Simulation summary

When an unsupported 8-cation-layer HfO₂ (100) slab cleaved from the tetragonal P42/nmc phase (reference cell for hkl: 3.6 × 3.6 × 5.2 Å, O → NH substitutions per face: 3 per 37 Å²) is calculated with HSE06 on r²SCAN+rVV10 geometries (remark: not checked against measurements; it may have no barrier to the lower form; only metastable), the surface energy γ (mean of both faces, relative to the crystal and free NH3 and H2O at 0 K) is 2.6 J/m^2 and the ΔE vs. bulk m-phase (P21/c) and free NH₃ and H₂O at 0 K is 904.4 meV per cation.